Computed values

When Sb occupying a single Ru vacancy in CsCl-type RuSi, 0.2 Å below the mixed Ru–Si termination of the (110) surface (Sb moves off-site on relaxation) is calculated with RPBE on rescaled rev-vdW-DF2 geometries (remark: the same calculation in rev-vdW-DF2 missed its lab check on pure metals; metastable, as the impurity lies lower away from the site), the substitution energy (Sb taken from gaseous SbH3 minus 3/2 H2, Ru returned to solid Ru) is 0.32 eV and the segregation energy (from the like site 4.2 Å deep, negative if this site is favored) is -4.13 eV.
We ran HSE06-D3(BJ)//r2SCAN+rVV10 on the ligand transfer F* + Si(CH3)4 → CH3* + SiF(CH3)3, which hands CH3 to a top Al atom (originally bonded to 2 O and 2 F) on a-Al2O3 with 7.2 F/nm² (1.11 nm² surface cell) (remark: not checked against measurements; one patch of a glass that a learned potential made; the surface is metastable, as it has a lower form) and found that its adsorption energy before reaction (negative if bound) is -0.56 eV, its reaction energy (from the separated reactants to the adsorbed products, before desorption) is -0.18 eV and its reaction energy (from the separated reactants to the separated products, in the surface's lowest form found) is 0.19 eV.
We ran r2SCAN+rVV10 on a polar o-phase (Pca21) HfO2 (101) film with 4 layers of metal ions and vacuum on both sides (polar along c, added OH⁻/H⁺ ion pairs at 1 per 36 Å² cell, anion on the positive face and cation on the negative) (remark: not checked against measurements) and found that its mean bond length of O bound to 2 cations (at the polarization's negative face) is 1.98 Å, its mean Bader charge of O bound to 2 cations (at the polarization's negative face) is -1.25 e, its mean bond length of O bound to 3 cations (at the polarization's negative face) is 2.12 Å, its mean Bader charge of O bound to 3 cations (at the polarization's negative face) is -1.31 e, its mean bond length of OH bound to 2 cations (at the polarization's negative face) is 2.21 Å and its mean Bader charge of OH bound to 2 cations (at the polarization's negative face) is -0.69 e.
We ran rev-vdW-DF2//r2SCAN+rVV10 on the reaction Ga(hfac)3* → Ga vacancy + Ga(hfac)3(g) at a top Ga atom (originally bonded to 3 F and 2 O) on fluorinated β-Ga2O3(010), with 11.6 F per nm² (1.37 nm² cell) (remark: not checked against measurements; a state may be metastable; crowded by its periodic images; the surface is metastable, as it has a lower form) and found that its desorption energy of the etch product is 1.88 eV.
We ran ωB97M-V//PBE0-D3(BJ) on the gas-phase reaction Ru(Me-amd)2(CO)2 → Ru(Me-amd)(CO)2 + Me-amd (Me-amd: N,N'-dimethylacetamidinato) (remark: not checked against measurements; unsure, as CCSD(T) disagrees) and found that its bond dissociation enthalpy at 298 K is 296.3 kJ/mol, its Gibbs energy of reaction at 298 K and 1 bar is 230 kJ/mol, its Gibbs energy of reaction at 500 K and 1 bar is 182 kJ/mol and its Gibbs energy of reaction at 700 K and 1 bar is 134 kJ/mol.
When gaseous MnBr2 (name: manganese dibromide) is calculated with ωB97M-V//ωB97X-D3(BJ), the Mn 4s share of the extra electron's orbital in the relaxed anion is 49 %, the Mn 3d share of the extra electron's orbital in the relaxed anion is 47 % and the root-mean-square radius of the extra electron's orbital in the relaxed anion is 1.8 Å.
We ran ωB97X-D3(BJ) on the gas-phase abstraction pathway from SiF4 + H to SiF3 + HF and found that its H-F distance (new bond in the second product) is 0.93 Å and its H-F Mayer bond order (new bond in the second product) is 0.97.
When the gas-phase reaction CoCp(CO)2 + H2 → CoH(CO)2 + CpH is calculated with CCSD(T)//PBE0-D3(BJ) (remark: not checked against measurements; a ground state's spin is unsure; a large T1 diagnostic), the reaction enthalpy at 298 K is 284.6 kJ/mol.